## substitutional Si_Co at the coincidence boundary between B20 CoSi (001) and bcc Ta (110), one antisite atom per 1.15 nm², matched at 6:15 surface cells, rotated by 1°, Ta strained by 2.7% and -3.2%
r²SCAN results
remark: not checked against measurements; an idealized interface, with no sites tried inside the Ta; r2SCAN probably overstates its magnetism; the host has moments that may be an artifact; the interface was relaxed in a higher electronic state; the conductor would break within itself first
free-surface segregation energy from a substitutional site in bulk CoSi (negative if bound) (antisite atom on the Ta fracture surface): -2.25 eV